Compound & Space group & System & Method & Einstein frequency along the stiffest axis (all other atoms fixed) [cm-1] & Middle principal Einstein frequency of the atom with the rest of the lattice held fixed [cm-1] & Lowest principal Einstein frequency of the atom with the rest of the lattice held fixed [cm-1] \\
\hline
4H-silicon carbide & - & Ga_Si–O_i center, 4H polytype, charge 0, Cs symmetry, atom: the defect's O, with 1 C, 1 Si and 1 Ga as neighbours & DFT-r2SCAN & 958 & 615 & 285 \\
theta-alumina & - & Si_Al–H_i center, charge 0, C1 symmetry, atom: the defect's Si, with 1 H and 4 O as neighbours & DFT-r2SCAN & 632 & 592 & 561 \\
beta-gallium oxide & C2/m, no. 12 & Be_Ga–Li_i center, charge 0, at a 4-fold site of Ga, Cs symmetry, atom: the defect's Li, with 4 O, 1 Ga and 1 Be as neighbours & DFT-r2SCAN & 785 & 452 & 346 \\
wurtzite aluminum nitride & P63mc, no. 186 & Be_Al–Zr_Al center, charge +1, C1 symmetry, atom: the defect's Be, with 3 N as neighbours & DFT-r2SCAN & 687 & 631 & 449 \\